Calculated properties

Task: estimate the r2SCAN+rVV10 result for tetragonal Ni₂AlTe (space group P4/nmm, No. 129) (remark: the magnetic order is undecided).
Answer: largest atomic moment 0.08 μB, magnetisation 0.03 T, size of the spin polarisation at Fermi level 18 % and lead of parallel spins over the best other order 0.0 meV per magnetic atom

Task: estimate the r2SCAN result for rhombohedral Ba₃Sb₂O₈ (space group R3̄m, No. 166).
Answer: volume 18 Å³/atom

Task: estimate the r2SCAN result for monoclinic CsSb₂Se₄ (space group C2/m, No. 12).
Answer: volume 39 Å³/atom

Task: estimate the r2SCAN+U result for orthorhombic CsCoO₂ (space group Cmcm, No. 63).
Answer: formation energy -1.4 eV/atom